formula & space group & case & functional & remark & result \\
\hline
CaMg$_3$(CO$_3$)$_4$ & R32 & interstitial oxygen & r2SCAN with HSE06 band edges & further charges may be stable & acceptor level (0/−1) above E$_v$ 2.37 eV; acceptor level (0/−1) below E$_c$ 4.67 eV; double acceptor level (−1/−2) above E$_v$ 3.25 eV; double acceptor level (−1/−2) below E$_c$ 3.79 eV \\
CuAuIn$_2$S$_4$ & Fmm2 & chromium substitutional on copper, at the allowed chemical potentials that minimize its formation energy & r2SCAN with HSE06 band edges & - & formation energy with the Fermi level at midgap 1.66 eV \\
Zn$_2$SiO$_4$-III & - & self-trapped hole polaron & r²SCAN & - & self-trapping energy 0.57 eV; energy level above the valence band maximum 1.87 eV; energy cost of the lattice distortion 1.30 eV \\
SrCa$_3$Te$_4$ & Cmmm & (221) surface plane, outermost layer Ca$_2$Te$_2$, subsurface SrCaTe$_2$, from the bulk band edges & r2SCAN+rVV10 & - & ionization potential 4.81 eV \\
MgB$_9$N & R-3m & pair of B_Mg and Mg_B antisite defects, charge: 0 & r²SCAN & ends as another defect, in which an exchanged atom lies far from the site that it was given & site-exchange energy for two neighboring atoms 7.63 eV \\
rutile SnO2 & P42/mnm & N on O's site next to interstitial H & HSE & - & double donor level (+2/+1) above E$_v$ 0.50 eV; double donor level (+2/+1) below E$_c$ 2.34 eV; donor level (+1/0) above E$_v$ 0.62 eV; donor level (+1/0) below E$_c$ 2.22 eV \\
Nb2Al & P42/mnm & (110) surface, ending in Nb6Al2 over 2 Al & r²SCAN & - & vacuum work function 4.07 eV \\
SnB$_2$O$_3$F$_2$ & P31m & (10-10) surface plane, outermost layer half a plane of SnO, subsurface BF, from the bulk band edges & r²SCAN & - & conduction band minimum below the vacuum level 1.71 eV \\
SrSn$_2$As$_2$ & R-3m & (01-12) surface plane, outermost layer Sn, subsurface As & r2SCAN+rVV10 & - & Δz of surface Sn (positive away from the slab center) -0.36 Å \\
Ca$_2$Zn$_{15}$Ga$_2$ & R-3m & Nb at infinite dilution & r²SCAN & it replaces Ga & solution energy E$_{sol}$ at solute saturation 1.45 eV; ΔV on adding the solute 4.6 Å³ per solute atom \\
C$_{12}$H$_{12}$CaN$_2$O$_8$ & P2$_1$/c & self-trapped hole polaron & r2SCAN+rVV10 & - & self-trapping energy 0.61 eV; energy level above the valence band maximum 1.77 eV; energy cost of the lattice distortion 1.16 eV \\
wurtzite GaN & P63mc & O on N's site next to interstitial N & r²SCAN & O_N–N_i(-2) has rearranged away from the named sites & metastable double acceptor level (−1/−2) above E$_v$ 1.54 eV \\